DFT results

Cs2TiS3 (Cmcm), gap: HSE06, wavelength: 589, thickness: 500; r2SCAN+rVV10 with independent particles and HSE06's gap, where absorption reaches 1 per μm; photon energy at α = 1 × 10⁴ cm⁻¹: 2.23 eV
cesium barium bromide Cs$_{2}$BaBr$_{4}$ (I$\bar{4}$2d, tetragonal), gap: HSE06, wavelength: 589, thickness: 500; r2SCAN+rVV10 with independent particles and HSE06's gap, where absorption reaches 1 per μm; photon energy at α = 1 × 10⁴ cm⁻¹: 5.62 eV
thallium indium chloride TlInCl$_{2}$ (Pnma, orthorhombic), gap: HSE06, wavelength: 450, thickness: 500; r2SCAN+rVV10 with independent particles and HSE06's gap, where absorption reaches 1 per μm (remark: by direct transitions alone, 0.39 eV above the indirect gap); photon energy at α = 1 × 10⁴ cm⁻¹: 2.53 eV
zirconium tantalum nitride ZrTaN$_{3}$ (Pnma, orthorhombic), gap: HSE06, wavelength: 589, thickness: 500; r2SCAN with independent particles and HSE06's gap, where absorption reaches 1 per μm; photon energy at α = 1 × 10⁴ cm⁻¹: 2.34 eV
cesium oxide Cs$_{2}$O (P2$_{1}$/c, monoclinic), gap: HSE06, wavelength: 405, thickness: 500; r2SCAN+rVV10 with independent particles and HSE06's gap, where absorption reaches 1 per μm (remark: by direct transitions alone, 0.54 eV above the indirect gap); photon energy at α = 1 × 10⁴ cm⁻¹: 2.86 eV
Ca$_{4}$Cd$_{2}$AsP$_{3}$ (Cm, monoclinic), gap: HSE06, wavelength: 589, thickness: 500; r2SCAN with independent particles and HSE06's gap, where absorption reaches 1 per μm; photon energy at α = 1 × 10⁴ cm⁻¹: 2.13 eV
Cs$_{2}$LiIr(CN)$_{6}$ (Fm$\bar{3}$m, cubic), gap: HSE06, wavelength: 589, thickness: 500; r2SCAN+rVV10 with independent particles and HSE06's gap, where absorption reaches 1 per μm (remark: by direct transitions alone, 0.42 eV above the indirect gap); photon energy at α = 1 × 10⁴ cm⁻¹: 7.14 eV
cesium lead bismuth bromide CsPbBiBr$_{6}$ (P2$_{1}$, monoclinic), gap: HSE06, wavelength: 589, thickness: 500; r2SCAN+rVV10 with independent particles and HSE06's gap, where absorption reaches 1 per μm (remark: by direct transitions alone, 0.09 eV above the indirect gap); photon energy at α = 1 × 10⁴ cm⁻¹: 3.90 eV
orthorhombic LiGaS$_{2}$, gap: G0W0, wavelength: 589, thickness: 500; r2SCAN+rVV10 with independent particles and G0W0's gap, where absorption reaches 1 per μm; photon energy at α = 1 × 10⁴ cm⁻¹: 5.00 eV
iron scandium fluoride FeScF$_{6}$ (R$\bar{3}$, rhombohedral), gap: HSE06, wavelength: 589, thickness: 500; r2SCAN+U with independent particles and HSE06's gap, where absorption reaches 1 per μm; photon energy at α = 1 × 10⁴ cm⁻¹: 5.65 eV
Ti2N2BrCl (Pmmn), gap: HSE06, wavelength: 589, thickness: 500; r2SCAN+D3 with independent particles and HSE06's gap, where absorption reaches 1 per μm; photon energy at α = 1 × 10⁴ cm⁻¹: 1.57 eV
rubidium potassium oxide RbKO (Pnma, orthorhombic), gap: HSE06, wavelength: 589, thickness: 500; r2SCAN+rVV10 with independent particles and HSE06's gap, where absorption reaches 1 per μm; photon energy at α = 1 × 10⁴ cm⁻¹: 4.07 eV
rubidium sodium lithium telluride Rb$_{2}$NaLiTe$_{2}$ (P$\bar{4}$m2, tetragonal), gap: HSE06, wavelength: 589, thickness: 500; r2SCAN+rVV10 with independent particles and HSE06's gap, where absorption reaches 1 per μm (remark: by direct transitions alone, 0.07 eV above the indirect gap); photon energy at α = 1 × 10⁴ cm⁻¹: 3.07 eV
lithium tungsten oxide Li$_{2}$WO$_{4}$ (Fd$\bar{3}$m, cubic), gap: HSE06, wavelength: 589, thickness: 500; r2SCAN with independent particles and HSE06's gap, where absorption reaches 1 per μm; photon energy at α = 1 × 10⁴ cm⁻¹: 6.39 eV
sodium titanium oxide NaTi$_{2}$O$_{4}$ (P1, triclinic), gap: HSE06, wavelength: 589, thickness: 500; r2SCAN+U with independent particles and HSE06's gap, where absorption reaches 1 per μm (remark: by direct transitions alone, 0.12 eV above the indirect gap); photon energy at α = 1 × 10⁴ cm⁻¹: 1.55 eV
barium mercury selenide BaHgSe$_{2}$ (Amm2, orthorhombic), gap: HSE06, wavelength: 589, thickness: 500; r2SCAN+rVV10 with independent particles and HSE06's gap, where absorption reaches 1 per μm (remark: by direct transitions alone, 0.11 eV above the indirect gap); photon energy at α = 1 × 10⁴ cm⁻¹: 2.07 eV